Simulation summary

CaP2O4H4 (space group C2/c)
functional: r2SCAN+D3(BJ)
cell parameter a: 14.85 angstrom
b-axis length: 5.675 angstrom
cell length c: 6.506 angstrom

orthorhombic ScGe (001) (space group Pnma), film thickness 5.4 Å
functional: r2SCAN+SOC
electronic DOS in a window of about ±0.2 eV centered on the Fermi energy: 0.881 states/eV per atom

monoclinic WCs2O2F4 (010) (space group C2/m), film thickness 12.3 Å
functional: r2SCAN meta-GGA
E_vac − E_CBM: 3.20 eV

In3GaTe2Se2, sheet
functional: DFT (PBEsol)
formation energy: -0.36 eV/atom